Computed values

r2SCAN gives La2AgAuO6 (space group C2/m) a calculated energy gap of 0.78 eV.